Calculated properties

Q: What does PBEsol give for tetragonal Zr2Si (dizirconium silicide) (#140) (r2SCAN structure)?
A: The ρ₀λ product along a (constant mean free path approximation) is 26.7 ×10⁻¹⁶ Ω m², the c-axis ρ₀λ figure of merit in the constant-mean-free-path approximation is 11.4 ×10⁻¹⁶ Ω m² and the ratio λ/⟨σ⟩ of mean free path to direction-averaged conductivity (constant λ) is 18.5 ×10⁻¹⁶ Ω m².